Computed values

- removal of one neutral NH2 fragment from the free Mn(NH2)(CO)3⁻ ion to leave Mn(CO)3⁻: ωB97M-V//ωB97X-D3(BJ) (remark: not checked against measurements; the double hybrid and the other functionals disagree; a ground state's spin is unsure; spin-contaminated) energy of dissociation at 0 K 3.61 eV
- the gas-phase dissociation Cr(CO)5(PH3)⁻ (in loosely held pieces) → Cr(CO)5⁻ + PH3: ωB97M-V//ωB97X-D3(BJ) (remark: not checked against measurements; the double hybrid and the other functionals disagree) energy of dissociation at 0 K 0.13 eV
- the gas-phase dissociation Mg(OH)(hfac)⁺ → Mg(OH)⁺ + hfac, hfac: hexafluoroacetylacetonato: ωB97M-V//ωB97X-D3(BJ) (remark: not checked against measurements) energy of dissociation at 0 K 2.91 eV
- gas-phase process ZrF4(AsH3)⁻ → ZrF4⁻ + AsH3 (parent anion made up of loosely bound fragments): ωB97M-V//ωB97X-D3(BJ) (remark: not checked against measurements) energy of dissociation at 0 K 0.18 eV
- gas-phase dissociation ScCp2H⁺ (rearranged) → ScCpH⁺ + Cp: ωB97M-V//ωB97X-D3(BJ) (remark: not checked against measurements) energy of dissociation at 0 K 3.26 eV
- gas-phase dissociation Y(NH2)(NMe2)2⁻ → Y(NH2)(NMe2)⁻ + NMe2: ωB97M-V//ωB97X-D3(BJ) (remark: not checked against measurements) energy of dissociation at 0 K 3.10 eV
- gas-phase dissociation CrO2(OEt)2⁺ → CrO(OEt)2⁺ + O: ωB97M-V//ωB97X-D3(BJ) (remark: not checked against measurements; the double hybrid and the other functionals disagree; the ion is at best metastable) energy of dissociation at 0 K 2.64 eV
- gas-phase dissociation S(NHMe)(NEtMe)⁻ (in loosely held pieces) → S(NEtMe)⁻ + NHMe: ωB97M-V//ωB97X-D3(BJ) (remark: not checked against measurements; the ion is at best metastable) energy of dissociation at 0 K 0.51 eV
- gas-phase dissociation AsCl2(hmds)⁺ → AsCl(hmds)⁺ + Cl, hmds: bis(trimethylsilyl)amido: ωB97M-V//ωB97X-D3(BJ) (remark: not checked against measurements) energy of dissociation at 0 K 1.36 eV
- gas-phase fragmentation [Co(CF3)(CO)4]⁺ → [Co(CF3)(CO)3]⁺ + CO: ωB97M-V//ωB97X-D3(BJ) (remark: not checked against measurements; far from the other functionals; the double hybrid and the other functionals disagree) energy of dissociation at 0 K 0.91 eV
- gas-phase dissociation Fe(CO)3(py)⁻ → Fe(CO)3⁻ + pyridine, py: pyridine: ωB97M-V//ωB97X-D3(BJ) (remark: not checked against measurements; spin-contaminated; a ground state's spin is unsure) energy of dissociation at 0 K 0.86 eV
- gas-phase dissociation CrO2(NEtMe)2⁺ → CrO2(NEtMe)⁺ (rearranged) + NEtMe: ωB97M-V//ωB97X-D3(BJ) (remark: not checked against measurements; the double hybrid and the other functionals disagree; spin-contaminated; a ground state's spin is unsure) energy of dissociation at 0 K 3.37 eV
- gas-phase dissociation MoO2Cl2(thf)⁺ (in loosely held pieces) → MoO2Cl2⁺ + THF, thf: tetrahydrofuran: ωB97M-V//ωB97X-D3(BJ) (remark: not checked against measurements) energy of dissociation at 0 K 2.88 eV
- gas-phase dissociation MgCp(OSiMe3)⁺ (rearranged) → MgCp + OSiMe3⁺ (rearranged): ωB97M-V//ωB97X-D3(BJ) (remark: not checked against measurements) energy of dissociation at 0 K 2.45 eV
- the gas-phase dissociation W(CO)4(thf)⁻ → W(CO)3(thf)⁻ + CO, thf: tetrahydrofuran: ωB97M-V//ωB97X-D3(BJ) (remark: not checked against measurements) energy of dissociation at 0 K 2.01 eV
- gas-phase dissociation SbCl2(OiPr)⁺ → SbCl2 + OiPr⁺ (rearranged): ωB97M-V//ωB97X-D3(BJ) (remark: not checked against measurements; the ion is at best metastable) energy of dissociation at 0 K -0.79 eV